Simulation summary

When MgCdZn2TeSe3 (No. 6) is calculated with SOGGA (remark: doubtful: it includes the strain energy of another functional's geometry), the energy of mixing ΔE_mix (reference states: MgCdZn2Te4 and MgCdZn2Se4, both in space group R3m) is 33.97 meV per atom.